DFT results

We ran DFT (PBEsol) on Co4Rh2Ni5 (P1) and found that its magnetic moment is 1.05 μ_B/atom.
When MnFeCoPd8 (Cm) is calculated with DFT (PBEsol) (remark: doubtful), the magnetic moment is 1.02 μ_B/atom.
When a freestanding sheet of CrGaSe3 (Cmc21) (1 layer) is calculated with rVV10, the magnetic moment is 0.60 μ_B/atom.
We ran HISS on CuMnBiSe3(010) (P21/m) (3.9 Å film) (remark: not the ground state) and found that its magnetic moment is 0.83 μ_B/atom.
When the (110) surface of TiVO4 (Pmma) (6.6 Å film) is calculated with r2SCAN meta-GGA, the magnetic moment is 0.17 μ_B/atom.
We ran HSE06 hybrid DFT on AgCrTe2(11-20) (R-3m) (3.9 Å film) and found that its magnetic moment is 0.75 μ_B/atom.
We ran HSE06 hybrid DFT on CrPd4(110) (I4/m) (8.6 Å film) (remark: not the ground state) and found that its magnetic moment is 0.72 μ_B/atom.
When PdFeOTe(100) (P4/nmm) (5.8 Å film) is calculated with rMS-RPBEl, the magnetic moment is 0.81 μ_B/atom.